Simulation summary

According to r2SCAN meta-GGA, CuAgGa4As2S4 (space group C222) has a volume per atom of 21.0 Å³/atom.

At the MACE-MPA-0 (machine-learned potential) level, tetragonal Sr₄AuGa intermetallic (space group P4/mmm, #123) shows a second-order elastic constant C44 of 11.83 GPa, a Hill-averaged Poisson ratio of 0.244, a longitudinal wave velocity of the polycrystalline aggregate of 2.955 km/s, a transverse sound velocity vt of the polycrystalline aggregate of 1.720 km/s and a Debye characteristic temperature from elastic data of 170.1 K.

At the HSE06+D3(BJ) level, trigonal hafnium vanadium bromide (HfVBr₆) (space group P3̄1m, #162) shows a magnetic moment per atom of 0.00 μ_B/atom.

According to r2SCAN meta-GGA, monoclinic SrInClBr₂ (space group P2₁/m, #11) (remark: doubtful: two programs disagree under PBEsol) has a harmonic average of the effective mass of holes over crystal directions of 4.849 m_0.

At the vdW-DF3-opt1 level, Zn4S3Te (space group I-42m) shows an effective mass of electrons of 0.14 m_0.

According to revTPSS, tetragonal BAl₄As₅ (space group I4̄, #82) has a harmonic average of the effective mass of holes over crystal directions of 0.245 m_0.

At the HSE06 hybrid DFT level, Lu2RhNi3 (space group R-3m) shows a lowest q = 0 optical phonon frequency ν_opt (minus sign if imaginary) of 91.41 cm^-1.

At the HSE06 hybrid DFT level, orthorhombic TiWCoCu intermetallic (space group Pmmm, #47) (uniaxially strained by -1% along [001]) shows a lowest q = 0 optical phonon frequency ν_opt (minus sign if imaginary) of 119.6 cm^-1.

According to TM, cubic ScIr₂In intermetallic (space group Fm3̄m, #225) has a volume per atom of 16.4 Å³/atom.

According to PBE0-1/3, tetragonal CaTl₂GeSe₄ (space group I4̄2m, #121) (remark: without LO-TO splitting) has a maximum zone-center phonon frequency (no LO-TO splitting) of 281 cm^-1.

According to MACE-MPA-0 (machine-learned potential), hexagonal cesium potassium palladium germanide (CsKPdGe₂) (space group P6̄m2, #187) (remark: without LO-TO splitting) has a maximum zone-center phonon frequency (no LO-TO splitting) of 311 cm^-1.

Measurements on YNbO4 (M fergusonite (monoclinic), C2/c) find a highest zone-centre phonon of 832 cm⁻¹ (Raman-active modes only, Raman spectroscopy). According to HSE06 hybrid DFT, orthorhombic yttrium niobium oxide (YNbO₄) (space group Cmc2₁, #36) (remark: without LO-TO splitting) has a maximum zone-center phonon frequency (no LO-TO splitting) of 901 cm^-1.